Q: What does HISS give for Ni3Pt4CoSi4 (Pm)?
A: The density of states within about 0.4 eV of the Fermi level is 0.164 states/eV per atom.

Task: estimate the r2SCAN result for a neutral Ti-site vacancy (6-fold site) in Ti3Si2 (P4/mbm) (30 atoms/cell).
Answer: density of states within about 0.4 eV of the Fermi level 0.761 states/eV per atom